Simulation summary

| compound | symmetry | system | method | WF [eV] |
|---|---|---|---|---|
| Ca5Pd2 | C2/c | (001) surface, 11.3 Å film | r2SCAN-L | 2.9 |